Sb2Te2Se3 (C2/m); HSE06+D3(BJ) (remark: doubtful: the cell and its end members may not have kept one structure); energy relative to the composition-weighted average of Sb2Te5 and Sb2Se5 in their C2/m forms: -12.57 meV per atom
Sb2Te3Se2 (Cm); r2SCAN+D3(BJ) (remark: doubtful: the cell and its end members may not have kept one structure); energy relative to the composition-weighted average of Sb2Te5 and Sb2Se5 in their C2/m forms: 26.68 meV per atom